First-principles data

DFT-r2SCAN gives Nb₂TaO₆ (No. 113) a theoretical density of 7.22 g/cm³, an energy above the convex hull of competing phases of 25 meV per atom, an energy of cohesion of 7.03 eV/atom and a DOS at EF of 0.21 per eV per atom.
DFT-r2SCAN gives Ti₄PtTe₈ (No. 156) a theoretical density of 6.65 g/cm³, an energy of cohesion of 4.00 eV/atom and a DOS at EF of 0.219 per eV per atom.
r2SCAN+U+rVV10 predicts that Re₂MnNi₄As₄TeO₂₆ (No. 2) has a compression modulus of 99 GPa.
r2SCAN+rVV10 gives CaLi₄As₂ (No. 166) a compression modulus of 43 GPa.
DFT-HSE06 predicts that SnIn₂O₅ (No. 62) has a calculated energy gap of 2.6 eV.
DFT-HSE06 gives ZnBiCl₄ (No. 126) a calculated lowest direct bandgap of 3.77 eV and a calculated band gap in the presence of spin-orbit coupling of 2.75 eV.
DFT-r2SCAN predicts that the Co₃FeB₄ (210) surface (No. 6) has an E_surf of 2.2 J/m2.
DFT-r2SCAN gives Pt₂CoFe (No. 139) a magnetic moment per atom of 1.5 μB/atom.
DFT-r2SCAN predicts that the (21-1) surface of TaWB2 (P21/m) has an adsorption energy of intact N₂ (r²SCAN) of -0.76 eV.
DFT-r2SCAN gives Sn₈Cu₂PdRhSb₄ (No. 139) a magnetic moment per atom of 0.0 μB/atom.
DFT-r2SCAN gives Cu11ZnGa4 (Pmm2) a compression modulus of 144 GPa.
DFT-r2SCAN predicts that the SnGe₂ (013) surface (No. 74) has a work function φ of 4.7 eV.
vdW-DF-cx predicts that PdTlRbI₄ (No. 123) has a formation energy of -0.7 eV/atom.
DFT-HSE06 predicts that AgBi12Ga11O48 (Cmmm) (remark: the magnetic order is undecided) has a magnetic moment per atom of 0.0 μB/atom.
DFT-r2SCAN predicts that the Ti₅KSe₈ (20-1) surface (No. 12) has a work function φ of 3.4 eV.
r2SCAN+rVV10 gives Sn₆Au₆Li₁₁K (No. 164) a mean atomic volume of 19 Å3/atom.
DFT-r2SCAN gives BeMn₁₅Ca₇BaP₁₆ (No. 8) a theoretical density of 3.68 g/cm³, an energy above the convex hull of competing phases of 32 meV per atom and an energy of cohesion of 4.03 eV/atom.
r2SCAN+rVV10 gives Ti₉GeAs₈ (No. 187) a G of 75 GPa and a modulus of elasticity in tension of 189 GPa.
DFT-r2SCAN gives Rh₂Ba₃O₉ (No. 167) a magnetic moment per atom of 0.0 μB/atom.
r2SCAN+U gives CoK₂Te₃O₁₂ (No. 166) a mean atomic volume of 14 Å3/atom.
DFT-PBEsol gives 2H-AlAgO₂ a formation energy of -2.0 eV/atom.
DFT-r2SCAN gives Ru2Pd (P-3m1) a compression modulus of 269 GPa.
DFT-HSE06 predicts that NiBi₂O₄ (No. 130) has a calculated lowest direct bandgap of 2.47 eV and a calculated band gap in the presence of spin-orbit coupling of 2.20 eV.
DFT-r2SCAN gives Nb₆SiSb (No. 200) a formation energy of -0.4 eV/atom.
r2SCAN+rVV10 predicts that In₈BeZn₅PbSe₂₀ (No. 82) has a magnetic moment per atom of 0.0 μB/atom.
r2SCAN+rVV10 gives ZnPdTi₆ (No. 99) a theoretical density of 5.87 g/cm³, an energy above the convex hull of competing phases of 33 meV per atom, an energy of cohesion of 4.66 eV/atom and a DOS at EF of 1.02 per eV per atom.
DFT-r2SCAN gives the In₂₀Au₄CuRh₅LiNa (100) surface (No. 8) (remark: on the NaRhAuIn4 side of (100), C next to Rh, O to In and Na) an energy barrier for CO₂ dissociation from the molecularly adsorbed state (r²SCAN) of 1.02 eV, a transition-state (TS) energy for CO₂ splitting at the r2SCAN level of -0.03 eV and an adsorption energy ΔE_ads of CO₂ dissociated into neighboring fragments, calculated with r2SCAN of -1.23 eV.
DFT-PBEsol predicts that Ag₃Y₃Ba₂NaTe₉ (No. 63) has a magnetic moment per atom of 0.0 μB/atom.
the study of doping limits (r2SCAN, against HSE06's band edges) predicts that Zn₃K₃As₂P (No. 63) has a p-type Fermi-level pinning energy above the valence-band maximum of -0.80 eV and an n-type doping limit (E_CBM − EF) of -0.46 eV.
DFT-r2SCAN predicts that Al₄Zn₂Au₃Pd₃ (No. 123) has a theoretical density of 10.63 g/cm³, an energy above the convex hull of competing phases of 72 meV per atom, an energy of cohesion of 3.85 eV/atom and a DOS at EF of 0.25 per eV per atom.
DFT-r2SCAN predicts that CuBe2AlS4 (Pmn21) has an electron DOS mass of 1.75 m₀, a DOS effective mass md* for holes of 2.43 m₀, a minimum CB to CB+1 separation ΔE_min around the CBM of 0.06 eV, a smallest principal value of the conduction-band effective mass tensor of 0.37 m₀, a m*e along the heaviest axis of 0.97 m₀ and an absolute CBM offset between spin channels of 0.00 eV.
DFT-r2SCAN gives ScMnCoSbO₆ (No. 146) a magnetic moment per atom of 0.2 μB/atom.